DFT results

1. NiGaF6 (R-3), (10-10) face, d_slab = 5.6 Å: HSE06 theoretical band-gap energy 3.22 eV
2. SnReS4 (Cm): vdW-DF3-opt2 (remark: doubtful: the cells may differ in a second way, such as a distortion that only some of them made, so their differences needn't come from the stated change) theoretical band-gap energy 0.00 eV